{"compound": "rhombohedral AlBSb2", "space_group": "R3m", "method": "DFT (PBEsol)", "remark": "without LO-TO splitting", "ω_max(Γ) [cm-1]": 550}
{"compound": "tetragonal Co2IrTa", "space_group": "P4/mmm", "method": "SevenNet-0 (machine-learned potential)", "remark": "without LO-TO splitting", "ω_max(Γ) [cm-1]": 186}
{"compound": "monoclinic SnHfPb2O6", "space_group": "C2/m", "method": "SevenNet-0+D3(BJ) (machine-learned potential)", "remark": "without LO-TO splitting", "ω_max(Γ) [cm-1]": 753}
{"compound": "hexagonal ordered Ta0.5Nb0.5C", "space_group": "P-6m2", "method": "PET-OMat-S (machine-learned potential)", "remark": "without LO-TO splitting", "ω_max(Γ) [cm-1]": 659}
{"compound": "rhombohedral ordered Sn0.125Ge0.125Si0.75", "space_group": "R3m", "system": "at 1 GPa", "method": "GFN1-xTB (tight binding)", "remark": "without LO-TO splitting", "ω_max(Γ) [cm-1]": 463}
{"compound": "half-Heusler CoTiAs", "system": "+1.5% shear strain between [001] and [110]", "method": "DFT (PBEsol)", "remark": "without LO-TO splitting", "ω_max(Γ) [cm-1]": 297}
{"compound": "trigonal ordered ZnS0.5Te0.5", "space_group": "P3m1", "method": "DFT (LDA)", "remark": "without LO-TO splitting", "ω_max(Γ) [cm-1]": 312}
{"compound": "Cd2Zn2S3Se", "space_group": "P3m1", "system": "on the lattice of Mg2Zn2S3Se", "method": "DFT (r2SCAN)", "remark": "without LO-TO splitting", "ω_max(Γ) [cm-1]": 355}
{"compound": "rhombohedral magnesium germanium nitride", "space_group": "R3m", "method": "MACE-MPA-0 (machine-learned potential)", "remark": "without LO-TO splitting", "ω_max(Γ) [cm-1]": 783}
{"compound": "ruthenium", "method": "GFN1-xTB (tight binding)", "remark": "without LO-TO splitting", "ω_max(Γ) [cm-1]": 199}
{"compound": "monoclinic IrMoSe2Te2", "space_group": "P2/m", "method": "MACE-MPA-0 (machine-learned potential)", "remark": "without LO-TO splitting", "ω_max(Γ) [cm-1]": 195}
{"compound": "TiW", "space_group": "Cmmm", "system": "-1.5% uniaxial strain along [010]", "method": "PET-MAD-S 1.6 (machine-learned potential)", "remark": "without LO-TO splitting", "ω_max(Γ) [cm-1]": 226}